Relaxed structures from a DFT study of Hf(cyclo[CCHCHCHCH])(NH) adsorbed on Hf/N-terminated HfN(100)

They can include metastable forms and reference structures, such as a clean host or a free molecule. Learned potentials proposed many of the starting structures, and made any amorphous part.

A slab (C5H5Hf41N41), relaxed in rev-vdW-DF2 with the first 40 atoms held:
92
Lattice="10.1277 0 0 0 10.1277 0 0 0 25" pbc="T T F"
N 0.01 0 6
Hf 5.074 0 6
N 3.048 1.013 6
Hf 8.112 1.013 6
Hf 1.023 2.026 6
N 6.087 2.026 6
Hf 4.061 3.038 6
N 9.125 3.038 6
N 2.035 4.051 6
Hf 7.099 4.051 6
Hf 0.01 5.064 6
N 5.074 5.064 6
Hf 3.048 6.077 6
N 8.112 6.077 6
N 1.023 7.089 6
Hf 6.087 7.089 6
N 4.061 8.102 6
Hf 9.125 8.102 6
Hf 2.035 9.115 6
N 7.099 9.115 6
Hf 0.01 0 8.265
N 5.074 0 8.265
Hf 3.048 1.013 8.265
N 8.112 1.013 8.265
N 1.023 2.026 8.265
Hf 6.087 2.026 8.265
N 4.061 3.038 8.265
Hf 9.125 3.038 8.265
Hf 2.035 4.051 8.265
N 7.099 4.051 8.265
N 0.01 5.064 8.265
Hf 5.074 5.064 8.265
N 3.048 6.077 8.265
Hf 8.112 6.077 8.265
Hf 1.023 7.089 8.265
N 6.087 7.089 8.265
Hf 4.061 8.102 8.265
N 9.125 8.102 8.265
N 2.035 9.115 8.265
Hf 7.099 9.115 8.265
Hf 5.066 0.036 10.52
Hf 8.092 1.028 10.52
Hf 1.055 2.044 10.526
Hf 7.066 4.035 10.517
Hf 0.031 5.05 10.515
Hf 3.051 6.041 10.528
Hf 6.07 7.074 10.526
Hf 9.127 8.104 10.507
Hf 2.049 9.131 10.53
N 0.005 0.009 10.556
N 3.053 1.02 10.568
N 6.083 2.027 10.582
Hf 4.058 3.039 10.633
N 9.124 3.04 10.556
N 2.041 4.048 10.562
N 5.069 5.056 10.568
N 8.116 6.07 10.556
N 1.025 7.093 10.556
N 4.06 8.103 10.563
N 7.095 9.113 10.557
Hf 9.126 3.044 12.697
Hf 8.129 6.086 12.695
Hf 1.018 7.111 12.704
Hf 4.059 8.102 12.705
Hf 7.102 9.091 12.701
Hf 10.121 10.122 12.698
Hf 3.008 0.939 12.806
N 8.137 0.999 12.839
N 1.005 2.016 12.805
N 7.128 4.072 12.764
Hf 5.114 5.137 12.804
N 10.104 5.082 12.8
N 3.04 6.093 12.803
N 9.125 8.103 12.841
N 5.081 10.098 12.764
N 4.062 3.039 12.879
Hf 1.945 4.098 12.919
N 6.092 7.104 12.863
N 2.031 9.1 12.868
Hf 6.171 1.98 12.96
Hf 4.14 3 15.003
N 5.941 2.101 15.053
C 2.006 4.08 15.191
H 6.654 1.759 15.7
H 1.265 2.016 15.723
H 3.227 5.916 15.671
C 1.883 2.875 15.98
C 2.91 4.913 15.952
C 2.697 2.966 17.143
C 3.335 4.231 17.126
H 2.81 2.206 17.916
H 4.02 4.61 17.882

A slab (C5H5Hf41N41, net moment 0.7 μB), relaxed in rev-vdW-DF2 with the first 40 atoms held:
92
Lattice="10.1277 0 0 0 10.1277 0 0 0 25" pbc="T T F"
N 0.01 0 6
Hf 5.074 0 6
N 3.048 1.013 6
Hf 8.112 1.013 6
Hf 1.023 2.026 6
N 6.087 2.026 6
Hf 4.061 3.038 6
N 9.125 3.038 6
N 2.035 4.051 6
Hf 7.099 4.051 6
Hf 0.01 5.064 6
N 5.074 5.064 6
Hf 3.048 6.077 6
N 8.112 6.077 6
N 1.023 7.089 6
Hf 6.087 7.089 6
N 4.061 8.102 6
Hf 9.125 8.102 6
Hf 2.035 9.115 6
N 7.099 9.115 6
Hf 0.01 0 8.265
N 5.074 0 8.265
Hf 3.048 1.013 8.265
N 8.112 1.013 8.265
N 1.023 2.026 8.265
Hf 6.087 2.026 8.265
N 4.061 3.038 8.265
Hf 9.125 3.038 8.265
Hf 2.035 4.051 8.265
N 7.099 4.051 8.265
N 0.01 5.064 8.265
Hf 5.074 5.064 8.265
N 3.048 6.077 8.265
Hf 8.112 6.077 8.265
Hf 1.023 7.089 8.265
N 6.087 7.089 8.265
Hf 4.061 8.102 8.265
N 9.125 8.102 8.265
N 2.035 9.115 8.265
Hf 7.099 9.115 8.265
Hf 5.053 0.028 10.509
Hf 8.107 1.023 10.528
Hf 1.06 2.033 10.526
Hf 7.077 4.051 10.52
Hf 0.035 5.048 10.519
Hf 3.061 6.042 10.519
Hf 6.078 7.079 10.521
Hf 9.124 8.104 10.509
Hf 2.048 9.139 10.521
N 7.09 9.118 10.55
N 0.014 0.007 10.563
N 3.051 1.015 10.57
N 6.078 2.035 10.583
Hf 4.039 3.038 10.649
N 9.13 3.04 10.559
N 2.029 4.053 10.565
N 5.069 5.054 10.575
N 8.122 6.072 10.555
N 1.03 7.092 10.559
N 4.06 8.102 10.57
Hf 9.115 3.04 12.698
Hf 8.129 6.086 12.703
Hf 1.022 7.108 12.697
Hf 4.066 8.1 12.709
Hf 7.108 9.101 12.689
N 5.1 10.114 12.739
Hf 10.117 10.122 12.705
N 1.004 2.007 12.8
Hf 6.131 2.01 12.776
N 7.135 4.066 12.801
Hf 5.14 5.124 12.812
N 10.113 5.079 12.821
N 3.049 6.116 12.759
N 9.128 8.102 12.843
N 2.022 9.094 12.822
Hf 3.04 0.937 12.92
N 8.122 1.011 12.86
N 4.051 3.045 12.9
Hf 1.976 4.096 12.921
N 6.098 7.113 12.852
H 5.906 0.724 15.006
N 2.183 4.114 15.04
Hf 3.96 3.228 15.051
C 3.64 0.911 15.163
C 5.035 1.119 15.544
H 1.393 4.167 15.687
C 2.908 1.41 16.302
H 1.821 1.446 16.367
C 5.116 1.774 16.808
C 3.788 1.938 17.282
H 6.025 2.05 17.34
H 3.504 2.398 18.228

A slab (C5H5Hf41N41, net moment 0.7 μB), relaxed in rev-vdW-DF2 with the first 40 atoms held:
92
Lattice="10.1277 0 0 0 10.1277 0 0 0 25" pbc="T T F"
N 0.01 0 6
Hf 5.074 0 6
N 3.048 1.013 6
Hf 8.112 1.013 6
Hf 1.023 2.026 6
N 6.087 2.026 6
Hf 4.061 3.038 6
N 9.125 3.038 6
N 2.035 4.051 6
Hf 7.099 4.051 6
Hf 0.01 5.064 6
N 5.074 5.064 6
Hf 3.048 6.077 6
N 8.112 6.077 6
N 1.023 7.089 6
Hf 6.087 7.089 6
N 4.061 8.102 6
Hf 9.125 8.102 6
Hf 2.035 9.115 6
N 7.099 9.115 6
Hf 0.01 0 8.265
N 5.074 0 8.265
Hf 3.048 1.013 8.265
N 8.112 1.013 8.265
N 1.023 2.026 8.265
Hf 6.087 2.026 8.265
N 4.061 3.038 8.265
Hf 9.125 3.038 8.265
Hf 2.035 4.051 8.265
N 7.099 4.051 8.265
N 0.01 5.064 8.265
Hf 5.074 5.064 8.265
N 3.048 6.077 8.265
Hf 8.112 6.077 8.265
Hf 1.023 7.089 8.265
N 6.087 7.089 8.265
Hf 4.061 8.102 8.265
N 9.125 8.102 8.265
N 2.035 9.115 8.265
Hf 7.099 9.115 8.265
Hf 5.088 0.024 10.521
Hf 8.102 1.05 10.515
Hf 1.015 2.034 10.521
Hf 4.096 3.054 10.526
Hf 10.121 5.053 10.52
Hf 3.07 6.059 10.518
Hf 6.083 7.055 10.509
Hf 9.121 8.094 10.525
Hf 2.036 9.112 10.514
N 0.005 0.003 10.559
N 3.05 1.019 10.561
N 6.085 2.021 10.564
N 9.117 3.046 10.576
N 2.043 4.05 10.566
Hf 7.08 4.04 10.648
N 5.075 5.062 10.567
N 8.108 6.064 10.581
N 1.03 7.082 10.553
N 4.069 8.105 10.561
N 7.1 9.112 10.553
Hf 3.033 1.005 12.702
Hf 2.036 4.053 12.709
Hf 1.034 7.091 12.697
N 6.095 7.116 12.74
Hf 4.059 8.117 12.701
Hf 7.107 9.118 12.686
Hf 0.018 10.11 12.706
N 8.139 0.986 12.755
N 1.045 2.015 12.846
N 4.037 3.039 12.801
Hf 9.207 3.024 12.811
N 0.044 5.079 12.8
N 3.026 6.086 12.821
Hf 8.141 6.117 12.774
N 2.042 9.111 12.849
N 5.065 10.098 12.826
Hf 6.061 1.955 12.921
N 7.099 4.04 12.9
Hf 5.029 5.121 12.919
N 9.128 8.111 12.856
N 6.237 2.065 15.043
H 7.199 7.006 14.995
Hf 7.133 3.836 15.052
C 5.493 5.504 15.163
C 6.738 6.172 15.537
H 5.635 1.543 15.684
C 5.207 4.671 16.306
H 4.356 3.994 16.376
C 7.198 5.698 16.8
C 6.232 4.777 17.282
H 8.095 6.021 17.327
H 6.282 4.244 18.231
